DFT results

the reaction Ru(acac)2(CO)2* → Ru(CH3C(O)CHC(CH2)O)(acac)(CO)2* + H* on Ru(0001) (acac: acetylacetonate) was studied in RPBE//rev-vdW-DF2 (remark: this method puts whole depositions too far uphill), where its reaction energy for separately adsorbed reactants and products equals -0.78 eV.
the surface reaction cyclo[C(CHCH)CCHCHCHCH](ads) → cyclo[C(CHCH)CCCHCHCH](ads) + H(ads) on Mo(321) was studied in rev-vdW-DF2 (remark: not checked against measurements), where its reaction energy for separately adsorbed reactants and products equals -0.97 eV.
the reaction CHCHCHCHCHCO* → CCHCHCHCHCO* + H* on Rh(111) was studied in optB88-vdW//rev-vdW-DF2 (remark: not checked against measurements), where its reaction energy for separately adsorbed reactants and products equals -0.18 eV.
Within ωB97M-V//r2SCAN+rVV10, the reaction O-GaMe2* + H2O → O-GaMe(OH)* + CH4 (co-reactant's ligand exchange; following O-H* + GaMe3 → O-GaMe2* + CH4; the grafted Ga is bonded to two O of the surface) on amorphous InGaZnO4 with 6.9 OH per nm² (1.16 nm² cell) (remark: not checked against measurements; one patch of a glass that a learned potential made; other bonds change too) is found to have a ΔE_rxn from the separated reactants to the separated products of -0.78 eV, an E_rxn with the gaseous product still adsorbed, relative to the separated reactants of -0.99 eV and a product desorption energy of 0.22 eV.